DFT results

compound; space group; method; remark; energy of mixing from HfH2Se2 and HfH2S2 in the C2/m structure [meV/atom]
Hf2H4SeS3; Cm; r²SCAN+D3(BJ)-ATM; doubtful: the cell and its end members may not have kept one structure; 0.456